Computed values

Nb$_{4}$O$_{5}$ (P4$_{2}$/nmc, No. 137), (201) slab by RPBE -> adsorption energy of C by RPBE 0.23 eV
Al$_{7}$Ta$_{4}$U$_{2}$ (R-3m, No. 166) by r²SCAN -> density 10.10 g/cm³, energy above competing phases 14 meV/atom, cohesive energy 5.51 eV/atom, states at Fermi level 0.55 per eV per atom
CdIn$_{4}$S$_{4}$Se$_{4}$Zn (Pm, No. 6), (001) slab by r²SCAN+rVV10 -> surface energy 0.2 J/m²
B$_{2}$Er$_{3}$Ni$_{13}$ (P6/mmm, No. 191) by r²SCAN -> volume 12 Å³ per atom
CALYO (Aem2, No. 39) by r²SCAN -> hole self-trapping energy 0.49 eV, depth of the self-trapped hole's level 1.94 eV
Cs$_{2}$O$_{12}$TeTiW$_{2}$ (C2/m, No. 12) by HSE06 -> theoretical band gap 4.0 eV
InNiTb (P-62m, No. 189) by r²SCAN (remark: 4f levels left out) -> theoretical band gap 0.0 eV
K2ScCuP2 (P-4m2) by HSE06 -> theoretical band gap 2.1 eV
AsDy$_{15}$O$_{24}$ (P1, No. 1) by HSE06 (remark: 4f levels left out) -> theoretical least direct gap 4.79 eV, theoretical band gap with spin-orbit coupling 4.71 eV
Mn$_{3}$O (P4/nmm, No. 129) by r²SCAN -> volume 12 Å³ per atom
KN$_{9}$Sc$_{6}$Zr$_{2}$ (P-3m1, No. 164) by r²SCAN -> formation energy -2.0 eV per atom
K$_{3}$O$_{5}$V (Cm, No. 8) by r²SCAN -> density 2.72 g/cm³, energy above competing phases 77 meV/atom, cohesive energy 4.42 eV/atom